Calculated properties

We ran r2SCAN ΔSCF on a Ga atom (neighbours O at 1.84, 1.89 and 1.89 Å; H at 1.56 Å; nearest metal Zn at 3.15 Å; 1.56 Å from the defect) at an O vacancy holding two H (charge 0; as two H on metals; the missing O was bonded to 2 Ga and 1 Zn; nearest metals Ga at 2.0 Å, Zn at 2.0 Å, Ga at 2.3 Å, Ga at 3.2 Å and Ga at 3.2 Å) in amorphous GaZnO_x (Ga/Zn = 2/1) (remark: not checked against measurements; a learned potential made the glass) and found that its Ga 2p core-level binding energy shift relative to the Ga average in the defect-free film is -0.20 eV. When a nitrogen–lanthanum defect pair (N_O–La_Zr) in zircon-type O4SiZr (charge +1, spin 1/2, about C1 symmetry, nucleus: Zr with 8 O at 2.08 to 2.33 Å, 4.25 Å from the atom with the most spin) is calculated with r2SCAN on HSE06 geometries (remark: a lower, rearranged state exists; the isotropic part lacks core polarization; in a test radical the isotropic part was over 25% off the all-electron value), the axial hyperfine parameter b of ⁹¹Zr (defined by A∥ = a + 2b) is -2.64 MHz. When an yttrium-on-zinc substitution (Y_Zn) in tetragonal ordered Mg0.5Zn0.5Se (P-4m2, #115) (ordered alloy, under the most favorable growth conditions for the defect, Δμ_Y = -3 eV and Δμ_Zn = 0 eV relative to the elemental phases) is calculated with r2SCAN+rVV10 with HSE06 band edges + a hydrogenic model with r2SCAN's band mass (remark: not checked against measurements), the defect formation energy at the valence band maximum (q = 0) is 2.22 eV. When an In atom (neighbours O at 2.12, 2.14, 2.17, 2.23, 2.23 and 2.43 Å; nearest metal Ga at 3.13 Å; 4.7 Å from the defect) at an O vacancy (charge +1; the missing O was bonded to 2 In and 1 Ga; nearest metals Ga at 1.8 Å, In at 2.1 Å, In at 2.3 Å, In at 3.2 Å and Ga at 3.3 Å) in amorphous InGaO_x (In/Ga = 2/1) is calculated with LAK on r2SCAN geometries (remark: not checked against measurements; a learned potential made the glass; the structure isn't a minimum in HSE06; it may ionize in a larger cell; the isotropic part lacks core polarization; this form is never the stable one in HSE06), the isotropic ¹¹⁵In HFCC is 129 MHz, the principal value of A(¹¹⁵In) with the smallest magnitude is 127 MHz, the ¹¹⁵In A-tensor principal value (middle by absolute value) is 128 MHz and the largest-magnitude principal value of the ¹¹⁵In hyperfine tensor is 133 MHz. We ran PBEsol ΔSCF on HSE06 geometries on an O atom (bonded to 2 Si at 1.61 to 1.62 Å with an angle of 163°; 2.7 Å from the defect's centre; 0.6 Å into the amorphous Si4O5N2 from the interface) at a regular Si-Si bond with added O (charge 0; 0.9 Å into the Si from the interface) in a stack of Si4O5N2/Si(001) stack (remark: atoms' shifts narrowly missed their lab check; one small model of the interface) and found that its O 1s CLS vs. the same atom with the defect absent is 0.05 eV, its initial-state O 1s binding energy shift relative to the same atom in the defect-free structure is -0.15 eV and its screening part of the defect-induced O 1s core-level shift (same atom, with vs. without the defect) is 0.20 eV. We ran r2SCAN + T-matrix and Boltzmann transport on Ga on Zn's site in ZnTe (F-43m) (charge +1, no free-carrier scattering, 1e20 defects/cm³) (remark: this method missed its lab check on dopants that give free carriers) and found that its average phonon-defect scattering rate at 0.5 THz due to the mass difference only is 0.00011 ns⁻¹, its average phonon-defect scattering rate at 1 THz due to the mass difference only is 0.0032 ns⁻¹, its average phonon-defect scattering rate at 1.5 THz due to the mass difference only is 0.057 ns⁻¹ and its average phonon-defect scattering rate at 2 THz due to the mass difference only is 0.10 ns⁻¹. When a Si-site vacancy close to the SiO2/Si0.25Ge0.75(001) interface with relaxed Si0.25Ge0.75 (2.4 Å into Si0.25Ge0.75 from interface 1, local environment 2 Ge + 2 Si) is calculated with hybrid DFT (HSE06) (remark: one site in one model; the defect moves or rebonds away from this site; includes a wider rearrangement of the stack; its rebonding leaves an atom further out short of a bond; not converged with the cell's size; this method missed its lab check; includes rebonding), the vertical transition level relative to the valence band maximum of Si0.25Ge0.75, q = -3 → -2 is 0.58 eV and the configuration coordinate displacement ΔQ for the -2/-3 transition is 30.8 amu^½ Å. When an isolated slab with 8 metal-atom layers built from bulk P42/nmc HfO2 in the (100) orientation (indices based on a 3.6 × 3.6 × 5.2 Å unit cell, F substituted for 1 O per 37 Å² on each face, 2 F per O removed) is calculated with r2SCAN+rVV10 (remark: not checked against measurements; it may have no barrier to the lower form; only metastable), the cation Bader charge averaged over cation layer 1 on both sides (layer 1 = outermost) is 2.65 e, the cation Bader charge averaged over cation layer 2 on both sides (layer 1 = outermost) is 2.68 e, the cation Bader charge averaged over cation layer 3 on both sides (layer 1 = outermost) is 2.67 e and the cation Bader charge averaged over cation layer 4 on both sides (layer 1 = outermost) is 2.67 e. We ran HISS on a gold-on-zinc substitution (Au_Zn) in zinc oxide ZnO (net magnetization 1 μB (q = 0), 0 μB (q = -1)) (remark: from an extrapolated curve; such barriers missed their lab check, and real ones can be far lower) and found that its classical h⁺ capture barrier (CCD curve crossing, q_initial = -1) is 0.50 eV. When C on Ge's site next to interstitial O in diamond-cubic Ge (Fd-3m) (at the measured lattice, charge 0, Cs symmetry, atom: the defect's O, with 2 Ge as neighbours) is calculated with DFT (r2SCAN), the ∠(Ge–O–Ge) is 140 °. We ran r2SCAN-D4/SMD//B3LYP-D4 on the aqueous ScF2(H2O)-NHSc(OH)2(H2O) + F⁻ reaction (Sc–N cleavage, ScN cluster model) (with 3 extra explicit water molecules and 1 M etchant, route where the new group first attaches to the metal) (remark: this method missed its lab check; the metal has fewer neighbors than in many solids, so may react far more easily than its film; the metal may hold too few waters; ωB97M-V's barriers on metals are below measured ones; forms with a further bridge, which can be much lower, were left out) and found that its free energy of activation ΔG_act (25 °C, max. rise from reactants or any prior minimum) is 45.8 kJ mol⁻¹ and its decadic logarithm of the Eyring–Polanyi rate per bond in s⁻¹ at 25 °C with etchant at 1 mol dm⁻³ is 4.8. We ran HSE06-D3(BJ)//r2SCAN+rVV10 with a ωB97M-V cluster correction on the etch step (*O)3Si(CH3) + Cl(g) → (*O)3Si(CH2•) + HCl(g) (Cl• taking H) on OH-terminated SiO2(101) (α-cristobalite, single silanols, 4.9 OH nm⁻²) (simulation cell of 1.63 nm²) (remark: r2SCAN+rVV10 missed its lab check on barriers; semilocal DFT tends to lower or remove radicals' barriers; without the halogen atom's spin-orbit coupling) and found that its barrier height relative to the separated reactants is -0.02 eV.